Calculated properties

ordered HgSe0.25S0.75 in Amm2
functional: HSE06
average volume per atom: 28.2 Å³/atom

Sr2CoZnO2Se2 in P3m1, -0.5% uniaxial strain parallel to [11-20]
functional: PBEsol
remark: not the ground state
average volume per atom: 19.6 Å³/atom